Q: What does r2SCAN+rVV10 give for Mo-substitutional Co in freestanding ML 2H-MoS2?
A: The preferred charge state when the Fermi level lies at the middle of the band gap is 0.00 e.